Calculated properties

α-cristobalite SiO2(101) with 4.9 single silanols per nm², reaction O-Fe(acac)2* + H2O → O-Fe(OH)(acac)* + Hacac (co-reactant's ligand exchange; following O-H* + Fe(acac)3 → O-Fe(acac)2* + Hacac; the grafted Fe is bonded to one O of the surface), 1.63 nm² cell; HSE06-D3(BJ)//r2SCAN+rVV10 (remark: not checked against measurements); adsorption energy before reaction (negative if bound) -0.79 eV; reaction energy (from the separated reactants to the separated products) 0.75 eV; reaction energy (from the separated reactants to the adsorbed products, before desorption) 0.12 eV; desorption energy of the gaseous product 0.63 eV
Ge(110)-H surface, reaction SiH3CH3(g) + H* → SiH2CH3* + H2(g) (exchange with a surface group; the two bonds swap partners) at a surface Ge atom, in-plane supercell area 1.36 nm²; ωB97M-V//r2SCAN+rVV10 with a CCSD(T) cluster correction (remark: not checked against measurements); adsorption energy before reaction (negative if bound) -0.24 eV; reaction energy (from the separated reactants to the separated products) -0.30 eV; reaction energy (from the separated reactants to the adsorbed products, before desorption) -0.34 eV; desorption energy of the gaseous product 0.04 eV